r²SCAN predicts that NbCu2Zn3 (#123) has an electronic density of states near the Fermi level (within about 0.2 eV) of 0.364 states/eV per atom.